First-principles data

We ran r²SCAN+rVV10 on a C atom (bonded to O and Ru; one of 2 alike) of gaseous dicarbonyl(cyclopentadienyl)(ethyl)ruthenium (RuCpEt(CO)2) (isolated molecule) and found that its C–O bond length is 1.15 angstrom and its C–Ru bond length is 1.85 angstrom. When a C atom (in C5MoO5; bonded to O and Mo, and to 3 Mo of the surface; one of 3 alike) of the adsorbed product of the step Mo(CO)6 → Mo(CO)5* + CO* on bare Mo(110) surface (coverage 0.89 per nm²) is calculated with r²SCAN+rVV10 (remark: the product may have lower forms), the C–O bond length is 1.28 angstrom, the C–Mo bond length is 2.12 angstrom, the shortest C–Mo_surf bond distance is 2.25 angstrom, the maximum C–Mo bond distance to the substrate is 2.35 angstrom and the vertical offset Δz from the highest non-H atom of the pre-adsorption surface is 1.6 angstrom.